A C atom (in CH3Ga; bonded to 3 H and Ga) of the adsorbed product of the step O-H* + O-GaMe2* → (O)2GaMe* + CH4 (earlier: GaMe3 binds at O-H and loses Me as CH4) on amorphous InGaZnO4 with 6.9 OH per nm² (coverage 0.86 per nm²) was studied in PBEsol ΔSCF on r2SCAN+rVV10 geometries (remark: its lab check passed, but had no case like this; one small patch, and a learned potential made the glass; the surface is metastable, as it has a lower form; the product may have lower forms), where its C 1s core ionization energy (relative to the vacuum level of the surface with no adsorbate, calibrated using one experimental peak) equals 289.19 eV. adsorbed CH<sub>2</sub>C(C)C(C)CHCHCC on Ru(0001) was studied in r2SCAN+rVV10//rev-vdW-DF2 (remark: the same calculation in rev-vdW-DF2 missed its lab check), where its energy of formation from CH<sub>4</sub>(g) and H<sub>2</sub>(g) equals 10.28 eV. Within transition-state theory on HSE06-D3(BJ)//r2SCAN+rVV10, the reaction Mo(CO)6 → MoC6O6(CH3)* (in which the surface's Si-C bond parts, with what it took from the surface in brackets) on amorphous SiO<sub>2</sub> with 4.1 Si-CH<sub>3</sub> groups/nm² (1.45 nm² cell, gas at 10 Pa) (remark: r2SCAN+rVV10 missed its lab check on sticking probabilities; may include the release of crowding strain; one patch of a glass that a learned potential made; the slab may have a lower form; with estimated vibrations) is found to have a lg(k/s⁻¹) for the reaction starting from the adsorbed state, 250 °C of -21.1. Within r2SCAN+rVV10, the etch step (*Si)(*SiH)2SiF + H2O(g) → (*Si)(*SiH)SiF(OH) + *SiH2 (H2O breaking the Si-Si chain bond) on (110) surface of silicon with every outermost atom terminated by a single hydrogen atom (1.25 nm² cell) is found to have a Si-O distance at the transition state (a bond that the reaction forms) of 1.78 Å, a Si-H distance at the transition state (a bond that the reaction forms) of 1.77 Å, a scissile O–H bond length in the transition structure of 1.19 Å, a scissile Si–Si bond length in the transition-state geometry of 2.99 Å and a lower bound on the imaginary frequency of the transition state of 1001 1/cm. The band of the antisymmetric Hf-O stretch of OH bonded to two Hf (mixed with the skeletal bend at Hf bonded to N and six O; 4 modes per cell) on aminated monoclinic HfO2(001), with 3.8 bridging NH2 and 3.8 bridging OH per nm² (1.1 nm² cell) was studied in r2SCAN+rVV10 (remark: not checked against measurements; less sure, as it couples to atoms that were held), where its per-cell infrared absorption intensity for light polarized normal to the surface equals 4.2 km/mol. the aqueous conversion of [RuF3(H2O)3]⁺ (octahedral, triplet) to [RuF3(H2O)4]⁺ (capped octahedral, singlet) (balanced by liquid water) was studied in PBE0-D3(BJ)/SMD//B3LYP-D4 with no outer waters (remark: not checked against measurements), where its standard Gibbs energy difference (products − reactants) at 25 °C equals 106.7 kJ/mol.